Calculated properties

Task: estimate the HSE06 ΔSCF on r2SCAN geometries result for a metal with a share of the trapped electrons at an O vacancy holding one H (charge -1; with two electrons trapped on metals) in amorphous In-Ga-Zn-O (In:Ga:Zn = 5:1:3) (remark: not checked against measurements; a learned potential made the glass; without the cell's charged background, about 0.2 eV higher per unit of positive charge; most sites may ionize in a larger cell; most sites are probably less stable than at charge +1).
Answer: core-level In 3d binding-energy shift (relative to its element's mean in the defect-free film, mean over the 20 sites where it's bonded to 4 O) -0.35 eV and core-level In 3d binding-energy shift (relative to its element's mean in the defect-free film, mean over the 6 sites where it's bonded to 5 O) -0.50 eV

Task: estimate the r2SCAN ΔSCF result for an In atom (neighbours O at 2.08, 2.11, 2.17, 2.25 and 2.35 Å; H at 1.81 Å; nearest metal Zn at 3.03 Å; 1.81 Å from the defect) at interstitial H (charge -1; as H on metal; nearest metals In at 1.8 Å, In at 1.8 Å, In at 3.2 Å, In at 3.5 Å and In at 3.6 Å) in amorphous In-Zn-O with In:Zn = 2:1 (remark: not checked against measurements; a learned potential made the glass; usually not the lowest form at this charge; includes a lasting rearrangement of the glass; without the cell's charged background, about 0.2 eV higher per unit of positive charge).
Answer: core-level In 3d binding-energy shift (relative to its element's mean in the defect-free film) -0.27 eV

Q: What does r2SCAN ΔSCF give for a metal with a share of the trapped electrons at an O vacancy (charge 0) in amorphous In-Ga-Zn-O (In:Ga:Zn = 2:1:2) (remark: not checked against measurements; a learned potential made the glass; some sites may ionize in a larger cell)?
A: The core-level In 3d binding-energy shift (relative to its element's mean in the defect-free film, mean over the 5 sites where it's bonded to 5 O) is -0.36 eV.

Task: estimate the LAK ΔSCF on r2SCAN geometries result for an In atom (neighbours O at 2.02, 2.05, 2.06 and 2.10 Å; nearest metal In at 3.20 Å; 2.22 Å from the defect) at an O vacancy (charge +2; the missing O was bonded to 3 In; nearest metals In at 2.2 Å, In at 2.4 Å, In at 2.6 Å, In at 3.0 Å and In at 3.4 Å) in amorphous In2O3 (remark: not checked against measurements; a learned potential made the glass; without the cell's charged background, about 0.2 eV higher per unit of positive charge).
Answer: core-level In 3d binding-energy shift (relative to its element's mean in the defect-free film) 0.58 eV

Q: What does LAK ΔSCF on r2SCAN geometries give for an In atom (neighbours O at 2.06, 2.13, 2.13, 2.14 and 2.23 Å; nearest metal In at 3.14 Å; 2.22 Å from the defect) at an O vacancy (charge +2; the missing O was bonded to 2 In and 1 Ga; nearest metals Ga at 2.1 Å, In at 2.2 Å, In at 2.3 Å, In at 3.1 Å and Zn at 3.4 Å) in amorphous In-Ga-Zn-O (In:Ga:Zn = 3:1:1) (remark: not checked against measurements; a learned potential made the glass; without the cell's charged background, about 0.2 eV higher per unit of positive charge)?
A: The core-level In 3d binding-energy shift (relative to its element's mean in the defect-free film) is 0.21 eV.

Q: What does LAK ΔSCF on r2SCAN geometries give for the nearest metal to an H on metal at interstitial H (charge -1) in amorphous In-Zn-O with In:Zn = 1:2 (remark: not checked against measurements; a learned potential made the glass; without the cell's charged background, about 0.2 eV higher per unit of positive charge; most sites probably have a lower form)?
A: The core-level In 3d binding-energy shift (relative to its element's mean in the defect-free film, mean over 4 sites where that is In) is -0.19 eV, the core-level In 3d binding-energy shift (relative to its element's mean in the defect-free film, lowest of 4 sites where that is In) is -0.39 eV and the core-level In 3d binding-energy shift (relative to its element's mean in the defect-free film, highest of 4 sites where that is In) is 0.12 eV.

Q: What does LAK ΔSCF on r2SCAN geometries give for an In atom (with a share of the trapped electrons; neighbours O at 2.22, 2.26 and 2.29 Å; H at 2.09 Å; nearest metal Zn at 2.74 Å; 2.09 Å from the defect) at an O vacancy holding one H (charge -1; as H on metal; the missing O was bonded to 1 In, 1 Ga and 1 Zn; nearest metals Ga at 1.7 Å, In at 2.2 Å, Zn at 2.4 Å, Zn at 3.1 Å and Zn at 3.2 Å) in amorphous In-Ga-Zn oxide (In:Ga:Zn = 1:1:2) (remark: not checked against measurements; a learned potential made the glass; it may ionize in a larger cell; metals trap two of the electrons, and in HSE06 such forms are almost never as stable as charge +1; without the cell's charged background, about 0.2 eV higher per unit of positive charge)?
A: The core-level In 3d binding-energy shift (relative to its element's mean in the defect-free film) is -0.50 eV.

Q: What does HSE06 ΔSCF on r2SCAN geometries give for a metal with a share of the trapped electrons at interstitial H (charge -1; with two electrons trapped on metals) in amorphous In-Ga-Zn-O (In:Ga:Zn = 1:3:2) (remark: not checked against measurements; a learned potential made the glass; without the cell's charged background, about 0.2 eV higher per unit of positive charge; some sites may ionize in a larger cell; some sites include a lasting rearrangement of the glass; most sites are probably less stable than at charge +1)?
A: The core-level In 3d binding-energy shift (relative to its element's mean in the defect-free film, mean over 27 sites where that is In) is -0.51 eV, the core-level In 3d binding-energy shift (relative to its element's mean in the defect-free film, lowest of 27 sites where that is In) is -1.05 eV, the core-level In 3d binding-energy shift (relative to its element's mean in the defect-free film, highest of 27 sites where that is In) is 0.06 eV, the core-level In 3d binding-energy shift (relative to its element's mean in the defect-free film, mean over the 7 sites where it's bonded to 3 O) is -0.59 eV, the core-level In 3d binding-energy shift (relative to its element's mean in the defect-free film, mean over the 13 sites where it's bonded to 4 O) is -0.46 eV and the core-level In 3d binding-energy shift (relative to its element's mean in the defect-free film, mean over the 6 sites where it's bonded to 5 O) is -0.50 eV.

Task: estimate the HSE06 ΔSCF on r2SCAN geometries result for an In atom (neighbours O at 2.08, 2.16, 2.21, 2.25 and 2.33 Å; nearest metal Zn at 2.99 Å; 2.83 Å from the defect) at interstitial H (charge +1; as a hydroxyl; nearest metals Ga at 2.5 Å, Zn at 2.5 Å, Zn at 2.6 Å, In at 2.8 Å and Ga at 3.0 Å) in amorphous In-Ga-Zn oxide (In:Ga:Zn = 1:2:1) (remark: not checked against measurements; a learned potential made the glass; without the cell's charged background, about 0.2 eV higher per unit of positive charge).
Answer: core-level In 3d binding-energy shift (relative to its element's mean in the defect-free film) 1.04 eV

Q: What does r2SCAN ΔSCF give for an In atom (neighbours O at 2.11, 2.12, 2.16, 2.19, 2.29 and 2.35 Å; nearest metal Ga at 3.05 Å; 2.94 Å from the defect) at interstitial H (charge +1; as a hydroxyl; nearest metals Ga at 2.4 Å, Ga at 2.4 Å, Ga at 2.4 Å, In at 2.8 Å and In at 2.9 Å) in amorphous In-Ga oxide (In:Ga = 2:1) (remark: not checked against measurements; a learned potential made the glass; without the cell's charged background, about 0.2 eV higher per unit of positive charge)?
A: The core-level In 3d binding-energy shift (relative to its element's mean in the defect-free film) is 0.14 eV.

Q: What does HSE06 ΔSCF on r2SCAN geometries give for an In atom (neighbours O at 2.03, 2.03 and 2.10 Å; H at 1.73 Å; nearest metal Zn at 3.25 Å; 1.73 Å from the defect) at an O vacancy holding one H (charge +1; as H on metal; the missing O was bonded to 2 In and 2 Zn; nearest metals Zn at 2.0 Å, In at 2.1 Å, In at 2.1 Å, Ga at 3.7 Å and Ga at 3.7 Å) in amorphous In-Ga-Zn oxide (In:Ga:Zn = 5:1:6) (remark: not checked against measurements; a learned potential made the glass; includes a lasting rearrangement of the glass; without the cell's charged background, about 0.2 eV higher per unit of positive charge)?
A: The core-level In 3d binding-energy shift (relative to its element's mean in the defect-free film) is 0.01 eV.

Task: estimate the LAK ΔSCF on r2SCAN geometries result for an In atom (neighbours O at 2.09, 2.09, 2.15, 2.17 and 2.19 Å; H at 1.92 Å; nearest metal In at 3.02 Å; 1.92 Å from the defect) at interstitial H (charge -1; as H on metal; nearest metals In at 1.9 Å, In at 1.9 Å, In at 2.4 Å, In at 3.1 Å and In at 3.2 Å) in amorphous In-Ga-O with In:Ga = 3:1 (remark: not checked against measurements; a learned potential made the glass; usually not the lowest form at this charge; without the cell's charged background, about 0.2 eV higher per unit of positive charge).
Answer: core-level In 3d binding-energy shift (relative to its element's mean in the defect-free film) -0.67 eV

Q: What does LAK ΔSCF on r2SCAN geometries give for an In atom (neighbours O at 2.11, 2.14, 2.15, 2.27 and 2.35 Å; H at 1.93 Å; nearest metal In at 3.19 Å; 1.93 Å from the defect) at an O vacancy holding one H (charge +1; as H on metal; the missing O was bonded to 4 In; nearest metals In at 2.1 Å, In at 2.2 Å, In at 2.3 Å, In at 2.8 Å and In at 3.8 Å) in amorphous In-Ga-Zn-O (In:Ga:Zn = 4:1:1) (remark: not checked against measurements; a learned potential made the glass; without the cell's charged background, about 0.2 eV higher per unit of positive charge)?
A: The core-level In 3d binding-energy shift (relative to its element's mean in the defect-free film) is 0.19 eV.

Task: estimate the LAK ΔSCF on r2SCAN geometries result for an In atom (with a share of the trapped electrons; neighbours O at 2.08, 2.10, 2.15 and 2.20 Å; nearest metal In at 2.77 Å; 2.77 Å from the defect) at interstitial H (charge -1; as a hydroxyl; nearest metals Ga at 2.5 Å, In at 2.5 Å, In at 2.7 Å, In at 2.7 Å and In at 2.8 Å) in amorphous In-Ga-O with In:Ga = 1:1 (remark: not checked against measurements; a learned potential made the glass; it may ionize in a larger cell; metals trap two of the electrons, and in HSE06 such forms are almost never as stable as charge +1; includes a lasting rearrangement of the glass; without the cell's charged background, about 0.2 eV higher per unit of positive charge).
Answer: core-level In 3d binding-energy shift (relative to its element's mean in the defect-free film) -0.40 eV

Task: estimate the HSE06 ΔSCF on r2SCAN geometries result for an In atom (neighbours O at 2.02, 2.05, 2.11, 2.22 and 2.23 Å; nearest metal In at 3.26 Å; 2.85 Å from the defect) at interstitial H (charge +1; as a hydroxyl; nearest metals In at 2.6 Å, In at 2.8 Å, In at 2.9 Å, In at 2.9 Å and In at 3.1 Å) in amorphous In-Zn oxide (In:Zn = 5:1) (remark: not checked against measurements; a learned potential made the glass; without the cell's charged background, about 0.2 eV higher per unit of positive charge).
Answer: core-level In 3d binding-energy shift (relative to its element's mean in the defect-free film) 0.32 eV

Q: What does HSE06 ΔSCF on r2SCAN geometries give for an In atom (neighbours O at 2.11, 2.19, 2.19, 2.19 and 2.25 Å; H at 1.89 Å; nearest metal Ga at 3.07 Å; 1.89 Å from the defect) at an O vacancy holding one H (charge -1; as H on metal; the missing O was bonded to 2 In and 1 Ga; nearest metals In at 1.9 Å, In at 2.1 Å, Ga at 2.4 Å, Ga at 3.3 Å and Ga at 3.4 Å) in amorphous In-Ga-Zn-O (In:Ga:Zn = 3:2:1) (remark: not checked against measurements; a learned potential made the glass; it may ionize in a larger cell; metals trap two of the electrons, and in HSE06 such forms are almost never as stable as charge +1; without the cell's charged background, about 0.2 eV higher per unit of positive charge)?
A: The core-level In 3d binding-energy shift (relative to its element's mean in the defect-free film) is -0.32 eV.

Q: What does r2SCAN ΔSCF give for a metal with a share of the trapped electrons at an O vacancy (charge 0) in amorphous In-Ga-Zn oxide (In:Ga:Zn = 10:1:1) (remark: not checked against measurements; a learned potential made the glass; some sites may ionize in a larger cell; some sites include a lasting rearrangement of the glass)?
A: The core-level In 3d binding-energy shift (relative to its element's mean in the defect-free film, mean over the 11 sites where it's bonded to 5 O) is -0.25 eV.

Q: What does HSE06 ΔSCF on r2SCAN geometries give for an In atom (with a share of the trapped electrons; neighbours O at 2.12, 2.12, 2.16 and 2.50 Å; nearest metal Zn at 2.69 Å; 1.7 Å from the defect) at an O vacancy with one H 2.5 Å away (charge -1; as H on metal; the missing O was bonded to 2 In and 2 Zn; the metals nearest to the vacant site are In at 1.7 Å, Zn at 1.8 Å, In at 2.1 Å, Zn at 2.3 Å and Ga at 3.4 Å) in amorphous InGaZnO4 of low density (5.24 g/cm³) (remark: not checked against measurements; a learned potential made the glass; it may ionize in a larger cell; metals trap two of the electrons, and in HSE06 such forms are almost never as stable as charge +1; without the cell's charged background, about 0.2 eV higher per unit of positive charge)?
A: The core-level In 3d binding-energy shift (relative to its element's mean in the defect-free film) is -0.83 eV.

Q: What does HSE06 ΔSCF on r2SCAN geometries give for an In atom (with a share of the trapped electrons; neighbours O at 2.20, 2.20, 2.25, 2.29 and 2.37 Å; nearest metal In at 2.78 Å; 3.38 Å from the defect) at interstitial H (charge -1; as a hydroxyl; nearest metals In at 2.4 Å, Ga at 2.5 Å, In at 2.8 Å, In at 2.8 Å and In at 3.2 Å) in amorphous In-Ga-Zn-O (In:Ga:Zn = 2:1:1) (remark: not checked against measurements; a learned potential made the glass; it may ionize in a larger cell; metals trap two of the electrons, and in HSE06 such forms are almost never as stable as charge +1; includes a lasting rearrangement of the glass; without the cell's charged background, about 0.2 eV higher per unit of positive charge)?
A: The core-level In 3d binding-energy shift (relative to its element's mean in the defect-free film) is -0.81 eV.

Task: estimate the HSE06 ΔSCF result for an In atom (bonded to 4 O at 2.02 to 2.08 Å; 2.1 Å from the defect's centre; 3.7 Å into the amorphous In2O3 from the interface) at an O vacancy with added 2 H (charge +4; 5.2 Å into the amorphous In2O3 from the interface) in a stack of amorphous HfO2 on amorphous In2O3 (remark: atoms' shifts narrowly missed their lab check; one small model of the interface; includes a wider rearrangement of the stack; an unsure alignment; the passivant doesn't stay bonded at the defect).
Answer: core-level In 3d binding-energy shift (relative to the mean line inside the amorphous In2O3 without the defect) 0.33 eV

Q: What does HSE06 ΔSCF give for an In atom (bonded to 4 O at 2.04 to 2.11 Å; 1.4 Å from the defect's centre; at the interface) at an O vacancy with added 2 H (charge +2; 1.1 Å into the amorphous SiO2 from the interface) in a stack of amorphous SiO2 on an amorphous InGaZnO4 substrate (structural model 2) (remark: atoms' shifts narrowly missed their lab check; one small model of the interface)?
A: The core-level In 3d binding-energy shift (relative to the same atom without the defect) is 1.59 eV.

Task: estimate the LAK ΔSCF on r2SCAN geometries result for an In atom (with a share of the trapped electrons; neighbours O at 2.09, 2.18, 2.19 and 2.33 Å; nearest metal Ga at 2.96 Å; 1.95 Å from the defect) at an O vacancy (charge 0; the missing O was bonded to 3 In and 1 Ga; nearest metals Ga at 1.8 Å, In at 2.0 Å, In at 2.0 Å, In at 2.8 Å and In at 3.6 Å) in amorphous In-Ga oxide (In:Ga = 1:2) (remark: not checked against measurements; a learned potential made the glass).
Answer: core-level In 3d binding-energy shift (relative to its element's mean in the defect-free film) -0.43 eV

Q: What does HSE06 ΔSCF on r2SCAN geometries give for an In atom (with a share of the trapped electrons; neighbours O at 2.06, 2.19, 2.30 and 2.64 Å; nearest metal In at 2.73 Å; 1.56 Å from the defect) at an O vacancy with one H 2.2 Å away (charge -1; as H on metal; the missing O was bonded to 1 Ga and 2 Zn; the metals nearest to the vacant site are In at 1.6 Å, In at 1.8 Å, Ga at 2.5 Å, Zn at 2.6 Å and Zn at 3.2 Å) in amorphous In-Ga-Zn-O (In:Ga:Zn = 2:1:3) (remark: not checked against measurements; a learned potential made the glass; the structure isn't a minimum in HSE06; metals trap two of the electrons, and in HSE06 such forms are almost never as stable as charge +1; includes a lasting rearrangement of the glass; without the cell's charged background, about 0.2 eV higher per unit of positive charge)?
A: The core-level In 3d binding-energy shift (relative to its element's mean in the defect-free film) is -0.10 eV.

Task: estimate the HSE06 ΔSCF on r2SCAN geometries result for an In atom (neighbours O at 2.05, 2.11, 2.12, 2.22 and 2.41 Å; nearest metal Zn at 3.01 Å; 2.38 Å from the defect) at interstitial H (charge +1; as a hydroxyl; nearest metals In at 2.4 Å, Zn at 2.4 Å, In at 2.7 Å, Zn at 2.7 Å and In at 2.7 Å) in amorphous In-Zn oxide (In:Zn = 1:1) (remark: not checked against measurements; a learned potential made the glass; without the cell's charged background, about 0.2 eV higher per unit of positive charge).
Answer: core-level In 3d binding-energy shift (relative to its element's mean in the defect-free film) 0.33 eV